DFT results

PH3 adsorbed on Al-terminated Ni2Al3(10-11) | rev-vdW-DF2 | closest P(ads)–Al(surf) contact 2.49 Å | maximum P-H bond length within the adsorbate 1.43 Å